First-principles data

Q: What does HSE06-D3(BJ)//r2SCAN+rVV10 give for the reaction PCl3(g) → PCl2* + Cl* (dissociative adsorption; the two halves go to opposite ends of two neighbouring dimers) at whichever two nearby dimer atoms give the lowest path (bare Si and bare Si) on bare silicon (001) wafer surface, 2×1 reconstructed (2.36 nm² slab cell) (remark: not checked against measurements)?
A: The binding energy before reaction (negative if bound) is -1.19 eV, the reaction energy ΔE, separated reactants → product is -3.05 eV and the reaction energy for the lowest-energy site found, from separated reactants to product is -3.31 eV.

Task: estimate the ωB97M-V//r2SCAN+rVV10 result for the reaction OH* + MeSO3H → O3SMe* + H2O (surface group's replacement) on a-SiO2 surface, OH coverage 4.1 nm⁻² (1.45 nm² slab cell) (remark: not checked against measurements; one patch of a glass that a learned potential made).
Answer: binding energy before reaction (negative if bound) -1.13 eV, reaction energy ΔE, separated reactants → separated products -0.41 eV, reaction energy from separated reactants to separated products, best site found -0.50 eV, reaction energy excluding product desorption (separated reactants to adsorbed products) -0.92 eV and energy required to desorb the gaseous product 0.51 eV

Task: estimate the rev-vdW-DF2//r2SCAN+rVV10 result for the reaction N-H* + Hf(NMe2)4 → N-Hf(NMe2)3* + HNMe2 (first ligand exchange) on amorphous Si3N4 with 4.3 NH2 and 4.3 NH per nm² (1.16 nm² slab cell) (remark: not checked against measurements; a more strongly bound state lies off this path; one patch of a glass that a learned potential made).
Answer: binding energy before reaction (negative if bound) -0.94 eV

Q: What does HSE06-D3(BJ)//r2SCAN+rVV10 with a ωB97M-V cluster correction give for the etch step (*GeH)(*Si)2SiH + H2O(g) → (*GeH)(*Si)SiH(OH) + *SiH (H2O breaking the Si-Si back bond) on (100)-oriented Si0.5Ge0.5 with a 2×1 surface whose dimer atoms each carry one H (reacting Si initially bonded to H (1.49 Å), Si (2.35 Å), Si (2.36 Å) and Ge (2.46 Å), breaking the 2.36 Å bond, cell area 1.22 nm²) (remark: not checked against measurements; one random arrangement of the alloy)?
A: The binding energy of the reactant to the surface (negative if bound) is -0.24 eV and the ΔE (separated reactants → product) is -0.22 eV.

Q: What does HSE06-D3(BJ)//r2SCAN+rVV10 with a CCSD(T) cluster correction give for the etch step (*Ge)SiHF2 + H2O(g) → *GeH + SiHF2(OH)(g) (H2O breaking the last Si-Ge back bond) on Ge(111):H (1 H per top Ge) (periodic slab with a lateral area of 1.25 nm²) (remark: not checked against measurements)?
A: The binding energy of the reactant to the surface (negative if bound) is -0.19 eV, the overall reaction energy (isolated reactants to isolated products) is -0.88 eV, the final-state energy relative to the separated reactants (products still adsorbed) is -1.08 eV and the E_des of the gaseous product is 0.20 eV.

Q: What does ωB97M-V//r2SCAN+rVV10 give for the reaction O-H* + MoO2Cl2 → O-MoO2Cl* + HCl (first ligand exchange) on m-HfO2(001) surface hydroxylated with 7.6 bridge-bonded OH per nm² (1.06 nm² slab cell) (remark: not checked against measurements)?
A: The binding energy before reaction (negative if bound) is -2.11 eV, the reaction energy ΔE, separated reactants → separated products is -1.54 eV, the reaction energy excluding product desorption (separated reactants to adsorbed products) is -1.85 eV and the energy required to desorb the gaseous product is 0.31 eV.

Task: estimate the rev-vdW-DF2//r2SCAN+rVV10 result for the ligand transfer O* + CCl4 → O-CCl3* + Cl*, which hands Cl to a top Al atom (originally bonded to 3 O) on bare amorphous Al2O3 (1.11 nm² cell) (remark: not checked against measurements; one patch of a glass that a learned potential made).
Answer: initial-state adsorption energy E_ads (negative values indicate binding) -0.57 eV and ΔE_rxn (separated reactants → product) -2.19 eV

Q: What does HSE06-D3(BJ)//r2SCAN+rVV10 give for the reaction SiCl3CH3(g) → SiCl2CH3* + Cl* (dissociative adsorption) at two neighbouring top atoms (bare C and bare C) on otherwise H-covered 4H-SiC(000-1) (0.98 nm² cell) (remark: not checked against measurements)?
A: The binding energy before reaction (negative if bound) is -0.61 eV and the reaction energy ΔE, separated reactants → product is -2.92 eV.